| formula | case | theory | remark | result |
|---|---|---|---|---|
| bare TiN(100) surface | reaction Ru(dmbd)(CO)3 → Ru(dmbd)(CO)2* + CO* (Ru(dmbd)(CO)3 = tricarbonyl(2,3-dimethylbutadiene)ruthenium) at a full inhibitor layer of 3-hexyne (bound by hexyne → C6H9* + ½ H2; 2.8 per nm²), 1.78 nm² cell, gas at 10 Pa | transition-state theory on rev-vdW-DF2//r2SCAN+rVV10 | not checked against measurements; an unconfirmed saddle; its electronic state is in doubt; the product can fall back, so it assumes a further step that takes 1 s; with estimated vibrations | log10 of the site-normalized net reaction rate in s⁻¹ at 150 °C, with competing channels neglected -27.2; log10 of the site-normalized net reaction rate in s⁻¹ at 250 °C, with competing channels neglected -25.2; log10 of the site-normalized net reaction rate in s⁻¹ at 350 °C, with competing channels neglected -23.7 |
| amorphous Al₂O₃ film surface with an areal OH density of 7.2/nm² | reaction OH* + AcOH → OAc* + H2O (AcOH = acetic acid), 1.11 nm² cell, gas at 10 Pa | transition-state theory on optB88-vdW//r2SCAN+rVV10 | r2SCAN+rVV10 missed its lab check on sticking probabilities; includes a surface proton's move; one patch of a glass that a learned potential made; other bonds change too; the slab has a lower form; with estimated vibrations | log10 of the site-normalized net reaction rate in s⁻¹ at 150 °C, with competing channels neglected 4.5; log10 of the site-normalized net reaction rate in s⁻¹ at 250 °C, with competing channels neglected 4.5; log10 of the site-normalized net reaction rate in s⁻¹ at 350 °C, with competing channels neglected 4.4; log10 of the site-normalized net reaction rate in s⁻¹ at 450 °C, with competing channels neglected 4.3 |
| model SiOCH: methylated a-SiO₂, 2.8 Si-CH₃ nm⁻², 1.4 OH nm⁻² | reaction O-H* + Mo(NtBu)2(NMe2)2 → O-Mo(NtBu)(NHtBu)(NMe2)2* (Mo(NtBu)2(NMe2)2 = bis(tert-butylimido)bis(dimethylamido)molybdenum), 1.45 nm² cell, gas at 10 Pa | transition-state theory on optB88-vdW//r2SCAN+rVV10 | r2SCAN+rVV10 missed its lab check on sticking probabilities; one patch of a glass that a learned potential made; the product can fall back, so it assumes a further step that takes 1 s; the slab may have a lower form; with estimated vibrations | log10 of the site-normalized net reaction rate in s⁻¹ at 150 °C, with competing channels neglected 1.2; log10 of the site-normalized net reaction rate in s⁻¹ at 250 °C, with competing channels neglected -2.3; log10 of the site-normalized net reaction rate in s⁻¹ at 350 °C, with competing channels neglected -4.8; log10 of the site-normalized net reaction rate in s⁻¹ at 450 °C, with competing channels neglected -6.5 |
| amorphous TiO₂ film surface with an areal OH density of 4.1/nm² | reaction O-H* + RuCpEt(CO)2 → O-Ru(C5H5)(CO)2* + C2H6 (RuCpEt(CO)2 = dicarbonyl(cyclopentadienyl)(ethyl)ruthenium), 1.46 nm² cell, gas at 10 Pa | transition-state theory on r2SCAN+rVV10 | this method missed its lab check on sticking probabilities; one patch of a glass that a learned potential made | log10 of the site-normalized net reaction rate in s⁻¹ at 150 °C, with competing channels neglected -3.1; log10 of the site-normalized net reaction rate in s⁻¹ at 250 °C, with competing channels neglected -2.8; log10 of the site-normalized net reaction rate in s⁻¹ at 350 °C, with competing channels neglected -2.6; log10 of the site-normalized net reaction rate in s⁻¹ at 450 °C, with competing channels neglected -2.4 |
| clean (110) facet of Mo | reaction BuNH2 → C4H10N* + H* (by N-H scission; BuNH2 = butylamine), 1.12 nm² cell, gas at 10 Pa | transition-state theory on optB88-vdW//r2SCAN+rVV10 | r2SCAN+rVV10 missed its lab check on sticking probabilities; assumes that the H is carried off; with estimated vibrations | log10 of the site-normalized net reaction rate in s⁻¹ at 150 °C, with competing channels neglected 4.3; log10 of the site-normalized net reaction rate in s⁻¹ at 250 °C, with competing channels neglected 4.4; log10 of the site-normalized net reaction rate in s⁻¹ at 350 °C, with competing channels neglected 4.4; log10 of the site-normalized net reaction rate in s⁻¹ at 450 °C, with competing channels neglected 4.3 |
| bare Cu(111) | reaction [CH2S]H* + RuO4 → [CH2S]ORuO2(OH)* at a full inhibitor layer of methanethiol (bound by MeSH → CH3S* + ½ H2; 6.1 per nm²), 1.48 nm² cell, gas at 10 Pa | transition-state theory on rev-vdW-DF2//r2SCAN+rVV10 | not checked against measurements; the adsorbed precursor is ionized, so this holds only at about one per cell; with estimated vibrations | log10 of the site-normalized net reaction rate in s⁻¹ at 150 °C, with competing channels neglected -3.2; log10 of the site-normalized net reaction rate in s⁻¹ at 250 °C, with competing channels neglected -2.6; log10 of the site-normalized net reaction rate in s⁻¹ at 350 °C, with competing channels neglected -3.1 |
| hydroxylated m-ZrO₂(1̄11) surface (4.5 bridging OH/nm²) | reaction [C6H5N]H* + MoO2Cl2 → [C6H5N]MoO2Cl* + HCl at a full inhibitor layer of aniline (bound by aniline + OH* → C6H6N* + H2O; 2.3 per nm²), less one molecule per cell,, 1.33 nm² cell, gas at 10 Pa | transition-state theory on optB88-vdW//r2SCAN+rVV10 | not checked against measurements; an upper limit; with estimated vibrations | log10 of the site-normalized net reaction rate in s⁻¹ at 250 °C, with competing channels neglected 4.2; log10 of the site-normalized net reaction rate in s⁻¹ at 400 °C, with competing channels neglected 4.2; log10 of the site-normalized net reaction rate in s⁻¹ at 550 °C, with competing channels neglected 4.1 |
| bare W(110) | reaction Hf(NMe2)4 → Hf(NMe2)3* + NMe2* (Hf(NMe2)4 = tetrakis(dimethylamido)hafnium) at a full inhibitor layer of 1,3-diisopropylimidazol-2-ylidene (bound by IiPr → C9H15N2* + ½ H2; 1.3 per nm²), 1.48 nm² cell, gas at 10 Pa | transition-state theory on rev-vdW-DF2//r2SCAN+rVV10 | not checked against measurements; from a constrained structure, not a true saddle; the product can fall back, so it assumes a further step that takes 1 s; the top may be a constrained point on the way into the layer; with estimated vibrations | log10 of the site-normalized net reaction rate in s⁻¹ at 150 °C, with competing channels neglected -9.8; log10 of the site-normalized net reaction rate in s⁻¹ at 250 °C, with competing channels neglected -11.7; log10 of the site-normalized net reaction rate in s⁻¹ at 350 °C, with competing channels neglected -13.0 |
| bare Ru(0001) | reaction thiophene → C4H4S* (with its ring open), 1.01 nm² cell, gas at 10 Pa | transition-state theory on optB88-vdW//r2SCAN+rVV10 | r2SCAN+rVV10 missed its lab check on sticking probabilities | log10 of the site-normalized net reaction rate in s⁻¹ at 150 °C, with competing channels neglected 4.4; log10 of the site-normalized net reaction rate in s⁻¹ at 250 °C, with competing channels neglected 4.4; log10 of the site-normalized net reaction rate in s⁻¹ at 350 °C, with competing channels neglected 4.4; log10 of the site-normalized net reaction rate in s⁻¹ at 450 °C, with competing channels neglected 4.3 |
| amorphous HfO₂ film surface with an areal OH density of 6.7/nm² | reaction benzaldehyde → benzaldehyde* (bound by its C and its O), 1.19 nm² cell, gas at 10 Pa | transition-state theory on optB88-vdW//r2SCAN+rVV10 | r2SCAN+rVV10 missed its lab check on sticking probabilities; one patch of a glass that a learned potential made; the product can fall back, so it assumes a further step that takes 1 s | log10 of the site-normalized net reaction rate in s⁻¹ at 150 °C, with competing channels neglected -7.9; log10 of the site-normalized net reaction rate in s⁻¹ at 250 °C, with competing channels neglected -8.0; log10 of the site-normalized net reaction rate in s⁻¹ at 350 °C, with competing channels neglected -9.0; log10 of the site-normalized net reaction rate in s⁻¹ at 450 °C, with competing channels neglected -9.8 |
| amorphous Si3N4 with 4.3 NH2 and 4.3 NH per nm² | reaction [C3H4F3S]* + MoO2Cl2 → Cl* + [C3H4F3S]MoO2Cl at a full inhibitor layer of CF3C2H4SH (bound by CF3C2H4SH + NH2* → C3H4SF3* + NH3; 3.4 per nm²), less one molecule per cell,, 1.16 nm² cell, gas at 10 Pa | transition-state theory on rev-vdW-DF2//r2SCAN+rVV10 | not checked against measurements; a higher saddle may lie on the way; a lower path may exist; an unconfirmed saddle; its edge-sharing tetrahedra may be unusually reactive; one patch of a glass that a learned potential made; the by-product is still bonded; the reference layer relaxed to a lower form; the slab has a lower form; with estimated vibrations | log10 of the site-normalized net reaction rate in s⁻¹ at 250 °C, with competing channels neglected -9.5; log10 of the site-normalized net reaction rate in s⁻¹ at 400 °C, with competing channels neglected -7.6; log10 of the site-normalized net reaction rate in s⁻¹ at 550 °C, with competing channels neglected -6.4 |
| bare TiC(100) surface | reaction HfCl4 → HfCl3* + Cl*, 1.21 nm² cell, gas at 10 Pa | transition-state theory on optB88-vdW//r2SCAN+rVV10 | r2SCAN+rVV10 missed its lab check on sticking probabilities; the product can fall back, so it assumes a further step that takes 1 s | log10 of the site-normalized net reaction rate in s⁻¹ at 150 °C, with competing channels neglected -16.1; log10 of the site-normalized net reaction rate in s⁻¹ at 250 °C, with competing channels neglected -12.7; log10 of the site-normalized net reaction rate in s⁻¹ at 350 °C, with competing channels neglected -10.5; log10 of the site-normalized net reaction rate in s⁻¹ at 450 °C, with competing channels neglected -8.8 |